[r2SCAN on r2SCAN+rVV10 geometries] (2×1)-reconstructed Ge(100) surface with each dimer atom capped by one H, surface Ge atom (bonded to 3 Ge, and to Si of the adsorbate; 0.1 Å above the adsorbate-free surface's top heavy atom) beside the adsorbed product of the step Ge-H* + SiH2(NEt2)2 → Ge-SiH2(NEt2)* + HNEt2, coverage 0.78 per nm² (remark: the product may have lower forms): ground-state q_Bader(Ge) = -0.19 e, Bader charge on core-ionised Ge, counting the hole's positive charge = -0.62 e